orthorhombic Ba3Au4 (space group Immm, No. 71) by MACE-MPA-0 (machine-learned potential) (remark: without LO-TO splitting) -> ω_max(Γ) 106 1/cm
monoclinic Pb2RuBiO6 (space group P2_1/c, No. 14) by PBEsol (remark: not the ground state; without LO-TO splitting) -> ω_max(Γ) 623 1/cm
AuCu2InSn4 (space group P-3m1) by PBEsol (remark: without LO-TO splitting) -> ω_max(Γ) 187 1/cm
orthorhombic La2YNi (space group Pnma, No. 62) by MACE-MPA-0 (machine-learned potential) (remark: without LO-TO splitting) -> ω_max(Γ) 142 1/cm
rhombohedral AuAg4 (space group R-3m, No. 166) by PBEsol (remark: without LO-TO splitting) -> ω_max(Γ) 170 1/cm
tetragonal Sc3Ru2Ga (space group P4/mmm, No. 123) by PET-MAD-S 1.6 (machine-learned potential) (remark: without LO-TO splitting) -> ω_max(Γ) 311 1/cm
tetragonal Ba3Mg4La (space group P4/mmm, No. 123) by PET-OMAD-S (machine-learned potential) (remark: without LO-TO splitting) -> ω_max(Γ) 189 1/cm
Ti3MoC4 (space group I4/mmm) by PBEsol (remark: without LO-TO splitting) -> ω_max(Γ) 660 1/cm
Co4Ga3Al (space group P4/mmm) by r²SCAN (remark: without LO-TO splitting) -> ω_max(Γ) 380 1/cm
monoclinic K2SrZn2S4 (space group C2/m, No. 12) by PBEsol (remark: without LO-TO splitting) -> ω_max(Γ) 324 1/cm
monoclinic Ga3Al2PAs4 (space group Cm, No. 8) by PBEsol (remark: without LO-TO splitting) -> ω_max(Γ) 414 1/cm
orthorhombic Cd2HgSSe2 (space group Cmc2_1, No. 36) by PBEsol (remark: without LO-TO splitting) -> ω_max(Γ) 271 1/cm